Calculated properties

The reaction Ge2H6(g) → GeH3* + GeH3* (dissociative adsorption) at two bonded surface atoms (bare Ge and bare Ge) on Ge(110) surface with all other surface sites capped by H (surface cell area 1.36 nm²) was studied in rev-vdW-DF2//r²SCAN+rVV10 (remark: not checked against measurements; other bonds change too; the product isn't quite the equation's), where its E(product) − E(separated reactants) equals -0.26 eV.
Ru6 cluster adsorbed on the clean (-111) surface of monoclinic HfO<sub>2</sub> (most stable structure that is 3D or stands on the surface) was studied in r²SCAN+rVV10 (remark: the program warned about an electronic state), where its minimum Ru-Ru interatomic distance in the cluster equals 2.28 Å, its d<sub>min</sub>(O_surf) equals 2.01 Å, its net Bader charge of the cluster equals 0.26 e, its Hirshfeld-partitioned net spin moment on the supported cluster equals 2.0 μ_B and its adhesion energy of the cluster to the support, without cluster relaxation energy (positive = attractive) equals 7.17 eV.
Within r²SCAN with HSE06 band edges, Er replacing In in bixbyite In<sub>2</sub>O<sub>3</sub> in Ia-3 (at the 24d position, 6 × O at ⟨d⟩ = 2.19 Å) (remark: a further charge may be stable) is found to have a sole stable charge state of 0.00 e.
a capacitor stack at 0 V (film: wurtzite Al<sub>0.67</sub>Sc<sub>0.33</sub>N (0001), both electrodes: Ru (0001)) (6 cation layers thick, ordered alloy with zigzag minority-cation chains, hcp Ru strained to match the film, single domain, abrupt interfaces) was studied in TASK on r²SCAN+rVV10 geometries (remark: the same calculation in HSE06 missed its lab check; the film is so thin that its interfaces distort its middle), where its Φ<sub>n</sub> (P pointing away from the interface) equals 1.67 eV, its Schottky barrier for electrons Φ<sub>Bn</sub> (P toward the contact) equals 2.18 eV, its depth of the valence-band maximum below the electrode Fermi level (P away from the interface) equals 2.21 eV and its hole barrier height for polarization directed toward the interface equals 1.70 eV.
Al(CH<sub>3</sub>)Br<sub>2</sub>* → AlBr<sub>2</sub>* + CH<sub>3</sub>* on Al-terminated γ-TiAl(110) was studied in optB88-vdW//rev-vdW-DF2 (remark: this method puts whole depositions too far uphill), where its ΔE<sub>rxn</sub> (species adsorbed separately) equals 0.26 eV.
Within CCSD(T)//PBE0-D3(BJ), the gas-phase reaction TiCl3(NEtMe) → TiCl3(NHMe) + C2H4 (remark: not checked against measurements) is found to have a ΔrH(298 K) of 93.6 kJ mol⁻¹.
the O_N substitution in the TiN(001)/amorphous Al<sub>2</sub>O<sub>3</sub>/TiN(001) sandwich containing 5.2 extra O per nm² (4.3 Å deep in the electrode from interface 1, site with 6 Ti nearest neighbours, areal density 8.6×10¹³ cm⁻²) was studied in LAK (remark: one site in one model; only its sign was checked against measurements), where its ΔSBH for electrons (positive = increase in effective work function) equals -0.05 eV.
a substrate-free ZrO<sub>2</sub> film 6 cation layers thick, cut parallel to the (100) plane of the antipolar Pbca crystal (indices based on a 10.1 × 5.3 × 5.1 Å unit cell, 2×1 in-plane supercell, no adsorbates) was studied in r²SCAN+rVV10 (remark: not checked against measurements), where its surface energy (mean of both faces) equals 2.00 J m⁻², its E<sub>rel</sub> (reference: bulk monoclinic P21/c) equals 579.1 meV per cation, its energy of the parent bulk crystal relative to the bulk monoclinic (P21/c) phase equals 21.0 meV per cation and its absolute vacuum-level difference between the two surfaces equals 0.00 eV.